When Pt substituting for Si in SiS2 (space group P21/c) (1 in 12) is calculated with r²SCAN+rVV10, the calculated widest band gap in the vicinity of the Fermi level is 1.544 eV and the calculated HOMO-LUMO energy gap ΔEHL is 0.918 eV. When Fe5CoPd2Pt2 (space group Pmm2) is calculated with DFT-HSE06 (remark: doubtful: it includes the strain energy of another functional's geometry), the mixing energy relative to Fe5CoPt4 and Fe5CoPd4 in the Pmmm structure is -6.202 meV atom⁻¹. We ran DFT-r2SCAN on Li substituting for Cu in SrCu2Si2 (space group I4/mmm) (1 in 10) and found that its substitutional energy is 0.04 eV. When HZO (HfZrO4) (space group I41md) is calculated with DFT-r2SCAN, the E_form is -3.74 eV/atom. We ran r²SCAN+D3(BJ)-ATM on yttrium bromide (YBr3) (space group R-3) and found that its electron effective mass is 1.67 m_e. When the (101) surface of Au8Al (space group I4/mmm) (3.6 Å film) is calculated with DFT (LDA) (remark: doubtful), the density of states within about 0.2 eV of the Fermi energy is 0.446 states/eV per atom. We ran HISS on Nb substituting for Ta (site 2 of 4) in Ta4WTiC6 (space group P3m1) (1 in 16) (remark: doubtful: the cells may differ in a second way, such as a distortion that only some of them made, so their differences needn't come from the stated change) and found that its density of states within about 0.4 eV of the Fermi energy is 0.233 states/eV per atom. When the Sr2Ag2In(100) surface (space group C2/c) (film thickness 20.5 Å) is calculated with r²SCAN+D4, the density of states within about 0.2 eV of the Fermi energy is 0.554 states/eV per atom.